| Compound | Space group | Theory | Remark | Adsorption energy of OOH by r2SCAN [eV] |
|---|---|---|---|---|
| Pd5Se2 | C2/c | DFT (r2SCAN) | +3.75 eV on another face | 4.243 |